1. ZrOsSi (Ima2), species: Sb: r²SCAN energy given off on taking up solid Sb 0 eV per Sb atom, first-step antimony uptake by weight of starting material 0.0 %